Computed values

The 121Sb Mössbauer parameters of O12 Sb1 Se4 V1 [P21/c, no. 14] was studied in r²SCAN, where its δ(Sb) relative to InSb equals 8.07 mm/s, its Sb Mössbauer quadrupole coupling constant e²qQ equals 2.22 mm/s, its V_zz(Sb) equals -5.07 ×10²¹ V/m² and its electric field gradient asymmetry η at the antimony nucleus equals 0.30.

Within r²SCAN, the 121Sb Mössbauer spectrum of LaSbO [C2/m] is found to have a δ(Sb) relative to InSb of -1.43 mm/s, a Sb Mössbauer quadrupole coupling constant e²qQ of 15.89 mm/s, a V_zz(Sb) of -36.2 ×10²¹ V/m² and an electric field gradient asymmetry η at the antimony nucleus of 0.03.

The 121Sb Mössbauer parameters of Ir1 S1 Sb1 [Pca21, no. 29] was studied in r²SCAN, where its δ(Sb) relative to InSb equals 0.54 mm/s, its Sb Mössbauer quadrupole coupling constant e²qQ equals -17.72 mm/s, its V_zz(Sb) equals 40.4 ×10²¹ V/m² and its electric field gradient asymmetry η at the antimony nucleus equals 0.06.

Within r²SCAN, the 121Sb Mössbauer parameters of Gd1 I1 O4 Sb2 [P4/mmm, no. 123] is found to have a δ(Sb) relative to InSb of -6.72 mm/s, a Sb Mössbauer quadrupole coupling constant e²qQ of 6.75 mm/s, a V_zz(Sb) of -15.4 ×10²¹ V/m² and an electric field gradient asymmetry η at the antimony nucleus of 0.00.

Within r²SCAN, the 121Sb Mössbauer parameters of Co1 Sb4 Sn1 Ti10 [I422, no. 97] is found to have a δ(Sb) relative to InSb of 2.25 mm/s, a Sb Mössbauer quadrupole coupling constant e²qQ of -5.68 mm/s, a V_zz(Sb) of 12.9 ×10²¹ V/m² and an electric field gradient asymmetry η at the antimony nucleus of 0.70.

The 121Sb Mössbauer parameters of Ga1 Nb4 Sb2 [I4/mcm, no. 140] was studied in r²SCAN, where its δ(Sb) relative to InSb equals 1.64 mm/s, its Sb Mössbauer quadrupole coupling constant e²qQ equals -2.51 mm/s, its V_zz(Sb) equals 5.72 ×10²¹ V/m² and its electric field gradient asymmetry η at the antimony nucleus equals 0.58.

The 121Sb Mössbauer parameters of skutterudite EuRu4Sb12 was studied in r²SCAN, where its δ(Sb) relative to InSb equals -0.32 mm/s, its Sb Mössbauer quadrupole coupling constant e²qQ equals 8.09 mm/s, its V_zz(Sb) equals -18.4 ×10²¹ V/m² and its electric field gradient asymmetry η at the antimony nucleus equals 0.45.

Within r²SCAN+rVV10, the 121Sb Mössbauer parameters of O1 Ra2 Sb2 Sr2 [I4/mmm, no. 139] is found to have a δ(Sb) relative to InSb of 1.45 mm/s, a Sb Mössbauer quadrupole coupling constant e²qQ of -0.14 mm/s, a V_zz(Sb) of 0.31 ×10²¹ V/m² and an electric field gradient asymmetry η at the antimony nucleus of 0.00.

Within r²SCAN+rVV10, the 121Sb Mössbauer parameters of F4 In1 Sb1 [P21/c, no. 14] is found to have a δ(Sb) relative to InSb of -6.32 mm/s, a Sb Mössbauer quadrupole coupling constant e²qQ of 15.07 mm/s, a V_zz(Sb) of -34.4 ×10²¹ V/m² and an electric field gradient asymmetry η at the antimony nucleus of 0.11.

The 121Sb Mössbauer spectrum of Ba5Pd2Sb [I4/mcm] was studied in r²SCAN, where its δ(Sb) relative to InSb equals 1.13 mm/s, its Sb Mössbauer quadrupole coupling constant e²qQ equals -0.59 mm/s, its V_zz(Sb) equals 1.35 ×10²¹ V/m² and its electric field gradient asymmetry η at the antimony nucleus equals 0.00.

Within r²SCAN+rVV10, the 121Sb Mössbauer parameters of Cu1 Sb1 Se3 [Cmc21, no. 36] is found to have a δ(Sb) relative to InSb of -3.17 mm/s, a Sb Mössbauer quadrupole coupling constant e²qQ of 2.88 mm/s, a V_zz(Sb) of -6.57 ×10²¹ V/m² and an electric field gradient asymmetry η at the antimony nucleus of 0.54.

Within r²SCAN+rVV10, the 121Sb Mössbauer spectrum of LaIrSb [I41md] is found to have a δ(Sb) relative to InSb of 2.16 mm/s, a Sb Mössbauer quadrupole coupling constant e²qQ of -0.97 mm/s, a V_zz(Sb) of 2.20 ×10²¹ V/m² and an electric field gradient asymmetry η at the antimony nucleus of 0.61.

Within r²SCAN, the 121Sb Mössbauer parameters of Ca1 Pd1 Sb1 [P-6m2, no. 187] is found to have a δ(Sb) relative to InSb of 1.13 mm/s, a Sb Mössbauer quadrupole coupling constant e²qQ of -7.30 mm/s, a V_zz(Sb) of 16.6 ×10²¹ V/m² and an electric field gradient asymmetry η at the antimony nucleus of 0.00.

Within r²SCAN, the 121Sb Mössbauer parameters of Au5 In1 Sb2 [P21/m, no. 11] is found to have a δ(Sb) relative to InSb of -2.29 mm/s, a Sb Mössbauer quadrupole coupling constant e²qQ of -4.32 mm/s, a V_zz(Sb) of 9.86 ×10²¹ V/m² and an electric field gradient asymmetry η at the antimony nucleus of 0.12.

Within r²SCAN, the 121Sb Mössbauer parameters of Bi5 O12 Sb2 [C2/m, no. 12] is found to have a δ(Sb) relative to InSb of 4.39 mm/s, a Sb Mössbauer quadrupole coupling constant e²qQ of -4.00 mm/s, a V_zz(Sb) of 9.13 ×10²¹ V/m² and an electric field gradient asymmetry η at the antimony nucleus of 0.76.

The 121Sb Mössbauer parameters of Ru6 Sb1 Ti5 [Immm, no. 71] was studied in r²SCAN, where its δ(Sb) relative to InSb equals 3.79 mm/s, its Sb Mössbauer quadrupole coupling constant e²qQ equals -0.90 mm/s, its V_zz(Sb) equals 2.06 ×10²¹ V/m² and its electric field gradient asymmetry η at the antimony nucleus equals 0.77.

The 121Sb Mössbauer parameters of Ba2 Mn2 O1 Sb2 [P63/mmc, no. 194] was studied in r²SCAN+rVV10, where its δ(Sb) relative to InSb equals 1.65 mm/s, its Sb Mössbauer quadrupole coupling constant e²qQ equals 3.82 mm/s, its V_zz(Sb) equals -8.72 ×10²¹ V/m² and its electric field gradient asymmetry η at the antimony nucleus equals 0.01.

Within r²SCAN+rVV10, the 121Sb Mössbauer parameters of Ca1 Sb1 Sn2 [P4/mmm, no. 123] is found to have a δ(Sb) relative to InSb of -1.85 mm/s, a Sb Mössbauer quadrupole coupling constant e²qQ of -11.98 mm/s, a V_zz(Sb) of 27.3 ×10²¹ V/m² and an electric field gradient asymmetry η at the antimony nucleus of 0.00.

Within r²SCAN+rVV10, the 121Sb Mössbauer parameters of Eu1 F12 Sb2 [C2, no. 5] is found to have a δ(Sb) relative to InSb of 9.00 mm/s, a Sb Mössbauer quadrupole coupling constant e²qQ of -2.50 mm/s, a V_zz(Sb) of 5.69 ×10²¹ V/m² and an electric field gradient asymmetry η at the antimony nucleus of 0.24.

Within r²SCAN, the 121Sb Mössbauer spectrum of FeSbSe [P21/c] is found to have a δ(Sb) relative to InSb of -0.77 mm/s, a Sb Mössbauer quadrupole coupling constant e²qQ of -14.97 mm/s, a V_zz(Sb) of 34.1 ×10²¹ V/m² and an electric field gradient asymmetry η at the antimony nucleus of 0.28.

The 121Sb Mössbauer spectrum of Rb3ScSb2Se6 [C2/m] was studied in r²SCAN+rVV10, where its δ(Sb) relative to InSb equals -8.22 mm/s, its Sb Mössbauer quadrupole coupling constant e²qQ equals 0.41 mm/s, its V_zz(Sb) equals -0.94 ×10²¹ V/m² and its electric field gradient asymmetry η at the antimony nucleus equals 0.04.

The 121Sb Mössbauer spectrum of AuCdSb [F-43m] was studied in r²SCAN, where its δ(Sb) relative to InSb equals -1.55 mm/s and its Sb Mössbauer quadrupole coupling constant e²qQ equals 0.00 mm/s.

Within r²SCAN, the 121Sb Mössbauer spectrum of LaRh2GaSb [P4/nmm] is found to have a δ(Sb) relative to InSb of 2.06 mm/s, a Sb Mössbauer quadrupole coupling constant e²qQ of 1.65 mm/s, a V_zz(Sb) of -3.77 ×10²¹ V/m² and an electric field gradient asymmetry η at the antimony nucleus of 0.00.

The 121Sb Mössbauer parameters of anti-Ruddlesden-Popper Ca4Sb2O [I4/mmm, no. 139] was studied in r²SCAN+rVV10, where its δ(Sb) relative to InSb equals 1.82 mm/s, its Sb Mössbauer quadrupole coupling constant e²qQ equals 1.30 mm/s, its V_zz(Sb) equals -2.96 ×10²¹ V/m² and its electric field gradient asymmetry η at the antimony nucleus equals 0.00.